{"formula": "Hf2MoRu", "sg": "P4/mmm", "case": "neutral B interstitial, 32-atom cell", "xc": "r2SCAN", "max. displacement of host atoms [Å]": 0.467}
{"formula": "CsMnO6At", "sg": "P312", "case": "neutral O interstitial, 27-atom cell", "xc": "r2SCAN", "max. displacement of host atoms [Å]": 0.062}
{"formula": "rhombohedral Al2Ga2N3P", "sg": "R3m, #160", "case": "neutral P-on-Ga antisite defect (next to 1 N), 32-atom host supercell", "xc": "PBEsol", "max. displacement of host atoms [Å]": 0.346}
{"formula": "orthorhombic CaMg2O7Ti2", "sg": "Imm2, #44", "case": "neutral vacancy on the O sublattice (site 4 of 4), 24-atom host supercell", "xc": "r2SCAN", "max. displacement of host atoms [Å]": 0.887}
{"formula": "La3Bi2Te", "sg": "Immm", "case": "neutral H interstitial, 30-atom cell", "xc": "r2SCAN", "max. displacement of host atoms [Å]": 0.249}
{"formula": "monoclinic Ga8Se5Te3", "sg": "Pm, #6", "case": "neutral interstitial Cu, 32-atom host supercell", "xc": "r2SCAN+D3(BJ)", "max. displacement of host atoms [Å]": 0.194}
{"formula": "tetragonal MoTa14W", "sg": "P4/mmm, #123", "case": "neutral interstitial O, 32-atom host supercell", "xc": "r2SCAN", "max. displacement of host atoms [Å]": 0.372}
{"formula": "monoclinic Ag3In", "sg": "C2/m, #12", "case": "neutral interstitial N, 32-atom host supercell", "xc": "r2SCAN", "max. displacement of host atoms [Å]": 0.199}
{"formula": "trigonal Cd5HgS4Se2", "sg": "P3m1, #156", "case": "neutral Se interstitial, 36-atom host supercell", "xc": "r2SCAN", "max. displacement of host atoms [Å]": 1.434}
{"formula": "B4N3P", "sg": "Amm2", "case": "neutral B vacancy (next to 2 N), 64-atom cell", "xc": "r2SCAN", "max. displacement of host atoms [Å]": 0.304}
{"formula": "Al4PAs3", "sg": "R3m", "case": "neutral Al vacancy (site 1 of 4), 32-atom cell", "xc": "r2SCAN", "remark": "doubtful", "max. displacement of host atoms [Å]": 0.172}
{"formula": "rutile ruthenium oxide", "case": "neutral interstitial H, 24-atom host supercell", "xc": "PBEsol", "max. displacement of host atoms [Å]": 0.260}
{"formula": "monoclinic C2TeY4", "sg": "P21/m, #11", "case": "neutral vacancy on the Y sublattice (14-fold site), 28-atom host supercell", "xc": "r2SCAN", "max. displacement of host atoms [Å]": 0.260}
{"formula": "trigonal Ba3Fe2O9Ti", "sg": "P-3m1, #164", "case": "neutral interstitial Li, 30-atom host supercell", "xc": "r2SCAN", "max. displacement of host atoms [Å]": 0.361}
{"formula": "tetragonal FeHf3Ru4", "sg": "P4/mmm, #123", "case": "neutral Hf-on-Fe antisite defect, 32-atom host supercell", "xc": "PBEsol", "max. displacement of host atoms [Å]": 0.098}
{"formula": "orthorhombic Ca2CoN2Ni", "sg": "Pmmm, #47", "case": "neutral interstitial He, 24-atom host supercell", "xc": "r2SCAN", "max. displacement of host atoms [Å]": 0.463}
{"formula": "trigonal Ba3Hf2MnO9", "sg": "P-3m1, #164", "case": "neutral interstitial Cu, 30-atom host supercell", "xc": "PBEsol", "max. displacement of host atoms [Å]": 0.499}
{"formula": "tetragonal SnTe4Y5", "sg": "I4/m, #87", "case": "neutral Sn interstitial, 30-atom host supercell", "xc": "r2SCAN", "max. displacement of host atoms [Å]": 2.868}
{"formula": "orthorhombic AlMoO8Sr4", "sg": "Cmmm, #65", "case": "neutral Mo interstitial, 28-atom host supercell", "xc": "r2SCAN", "max. displacement of host atoms [Å]": 0.650}
{"formula": "monoclinic PtS2SnTe2", "sg": "Pm, #6", "case": "neutral Te interstitial, 24-atom host supercell", "xc": "r2SCAN+D3(BJ)", "max. displacement of host atoms [Å]": 2.158}
{"formula": "trigonal Pt5S5Se3Te2", "sg": "P3m1, #156", "case": "neutral Pt-on-Se antisite defect (site 2 of 3), 45-atom host supercell", "xc": "r2SCAN+D3(BJ)", "max. displacement of host atoms [Å]": 0.280}
{"formula": "LaAg2O4", "sg": "C2/c", "case": "neutral O vacancy, 28-atom cell", "xc": "PBEsol", "max. displacement of host atoms [Å]": 0.270}
{"formula": "rhombohedral FeLa2MgO6", "sg": "R-3, #148", "case": "neutral O interstitial, 40-atom host supercell", "xc": "PBEsol", "max. displacement of host atoms [Å]": 0.535}
{"formula": "CoTcCl6", "sg": "P-31m", "case": "neutral Tc interstitial, 24-atom cell", "xc": "r2SCAN+rVV10", "max. displacement of host atoms [Å]": 2.928}